DFT-PBEsol gives Al_La (q = 0) in hexagonal La₃VAlS₇ (P6₃) (24-atom simulation cell, with respect to the elemental phases) (remark: not the ground state) a ΔEf of 4.4 eV.